According to DFT-r2SCAN, an O atom (bonded to 2 In and 2 Zn; 3.52 Å from the defect) at interstitial H (charge +1; as a hydroxyl; nearest metals Zn at 2.4 Å, Zn at 2.5 Å, Zn at 2.6 Å, In at 2.7 Å and Zn at 2.8 Å) in amorphous InZnO_x (In/Zn = 1/3) (remark: such values missed their lab check; a learned potential made the glass; includes a lasting rearrangement of the glass) has a quadrupole coupling C_Q of ¹⁷O of 1.95 MHz and a field-gradient asymmetry η of 0.76. At the DFT-r2SCAN level, polar orthorhombic (Pca21) HfO2 with In on 18.8% of the cation sites and compensating vacancies on 4.69% of the O sites (stress-free, one quasi-random Hf26In6O61 cell, single domain, axis 1 the long one and 3 along the polarization as counted from fluorite) (remark: not checked against measurements; the polar phase is strongly distorted) shows a piezoelectric constant d31 of -1.9 pm/V, a piezoelectric constant d32 of -1.0 pm/V, a piezoelectric constant d15 of 1.2 pm/V and a piezoelectric constant d24 of 12.7 pm/V. At the HSE06-D3(BJ)//r2SCAN+rVV10 level, the etch step *TiF2 + HF(g) → *TiF2-F + H (on 1 O) (HF splitting its H-F bond; once the site has reacted with 2 HF) on SrTiO3(001) (tetragonal phase, TiO2 termination, no adsorbates) (1.21 nm^2 surface supercell) (remark: not checked against measurements; a barrierless path may exist; a lower path may exist; other bonds change too; the product isn't quite the equation's; the reference surface relaxed to a lower form) shows a reverse barrier of 1.51 eV. At the DFT-r2SCAN level, an In atom (bonded to 5 O at 2.10 to 2.29 Å) in amorphous In-Ga-Zn-O (In:Ga:Zn = 4:1:1) (non-defective cell, melt-quench realization 4) (remark: such values missed their lab check, which had only other elements; a learned potential made the glass) shows a quadrupole coupling C_Q of ¹¹⁵In of 222 MHz and a field-gradient asymmetry η of 0.84. According to rev-vdW-DF2, an adlayer of NO on the Al termination of RuAl(100) (cell cross-section 1.07 nm^2) (remark: the surface itself rearranges; at best metastable in rev-vdW-DF2) has a work function (9.3 per nm²) of 5.52 eV, a mean Bader charge per adsorbate (9.3 per nm²) of -2.28 e, a work function (10.2 per nm²) of 5.52 eV, a mean Bader charge per adsorbate (10.2 per nm²) of -2.09 e, a work function (11.2 per nm²) of 5.51 eV and a mean Bader charge per adsorbate (11.2 per nm²) of -1.94 e. At the ωB97M-V/C-PCM//B3LYP-D4 level, the oxidation of the Ge–Si bond in Ge(OSiH3)3-SiH3 (a cluster model of native-oxide-covered SiGe) by aqueous H2O2 (3 more waters included explicitly, 1 mol dm⁻³ etchant, oxidation proceeds stepwise) (remark: this method missed its lab check; the change with temperature is unreliable; ωB97M-V's barriers for Ge and SiGe are far above those from measured etch rates) shows a log10 of the Eyring rate per bond in s⁻¹ (80 °C, 1 mol/L of etchant) of -1.7. At the DFT-PBEsol level, Ag2 cluster adsorbed on the bare theta-TaN(0001) surface with Ta termination (lowest-energy structure found, unreacted with the surface) (remark: the same calculation in r2SCAN+rVV10 missed its lab check) shows a binding energy per atom against isolated adatoms (positive if bound) of 0.02 eV, an energy to detach one atom as an isolated adatom of 0.04 eV, an energy per atom relative to the bulk metal of -0.33 eV and a binding energy per atom against free atoms (positive if bound) of 3.42 eV. According to r2SCAN+rVV10, F-doped 180° (010) domain wall (F on the O site) in the polar orthorhombic Pca2_1 phase of HfO2 (same tetragonal distortion in both domains, no polar-layer offset, q = +1, defect at nonpolar parent coordinates (0.25, 0.75, 0.25), 3-coordinate O site, 53 Å² of DW per defect, DW motion without O leaving its cation tetrahedron) (remark: not checked against measurements) has a barrier for the same area of wall without the defect of 0.264 eV.